LaY5Al2O12 [Cm] / DFT-r2SCAN / La₃AlO₆–Y₃AlO₆ mixing energy (Cmc21 endmembers as reference) 11.02 meV atom⁻¹